According to HSE06 + SOC, electrons in AsSe2 (C2/m) has a peak τ-scaled power factor σS²/τ at 300 K under the constraint abs(S) ≥ 100 μV K⁻¹ of 5.4 ×10¹⁰ W/(m K² s) and a peak τ-scaled power factor σS²/τ at 600 K under the constraint abs(S) ≥ 100 μV K⁻¹ of 17 ×10¹⁰ W/(m K² s).
At the HSE06 + SOC level, hole carriers in C2Na2Pt (P-3m1, #164) shows a largest ratio of power factor to scattering time at 300 K of 46 ×10¹⁰ W/(m K² s), a largest ratio of power factor to scattering time at 600 K of 98 ×10¹⁰ W/(m K² s) and a largest ratio of power factor to scattering time at 900 K of 130 ×10¹⁰ W/(m K² s).
At the HSE06 + SOC level, electrons in GaNb3O9 (Pmc21) shows a largest ratio of power factor to scattering time at 300 K of 12 ×10¹⁰ W/(m K² s), a largest ratio of power factor to scattering time at 600 K of 25 ×10¹⁰ W/(m K² s) and a largest ratio of power factor to scattering time at 900 K of 33 ×10¹⁰ W/(m K² s).
At the HSE06 + SOC level, holes in Ge4Se3S (P-1) shows a largest ratio of power factor to scattering time at 300 K of 12 ×10¹⁰ W/(m K² s), a largest ratio of power factor to scattering time at 600 K of 31 ×10¹⁰ W/(m K² s) and a largest ratio of power factor to scattering time at 900 K of 49 ×10¹⁰ W/(m K² s).
According to HSE06 + SOC, hole carriers in GaSe2 (P-1, #2) has a largest ratio of power factor to scattering time at 300 K of 14 ×10¹⁰ W/(m K² s), a largest ratio of power factor to scattering time at 600 K of 24 ×10¹⁰ W/(m K² s) and a largest ratio of power factor to scattering time at 900 K of 30 ×10¹⁰ W/(m K² s).
At the r2SCAN + SOC level, hole carriers in As3Ga3In2S3 (Pmm2, #25) shows a largest ratio of power factor to scattering time at 300 K of 11 ×10¹⁰ W/(m K² s), a largest ratio of power factor to scattering time at 600 K of 21 ×10¹⁰ W/(m K² s) and a largest ratio of power factor to scattering time at 900 K of 29 ×10¹⁰ W/(m K² s).
According to HSE06 + SOC, conduction-band electrons in AlCu2GaTe4 (I-42m, #121) has a largest ratio of power factor to scattering time at 300 K of 4.5 ×10¹⁰ W/(m K² s), a largest ratio of power factor to scattering time at 600 K of 14 ×10¹⁰ W/(m K² s) and a largest ratio of power factor to scattering time at 900 K of 29 ×10¹⁰ W/(m K² s).
At the HSE06 + SOC level, electrons in Bi2Ge2Se5 (P-3m1) shows a peak τ-scaled power factor σS²/τ at 300 K under the constraint abs(S) ≥ 100 μV K⁻¹ of 1.9 ×10¹⁰ W/(m K² s) and a peak τ-scaled power factor σS²/τ at 600 K under the constraint abs(S) ≥ 100 μV K⁻¹ of 6.1 ×10¹⁰ W/(m K² s).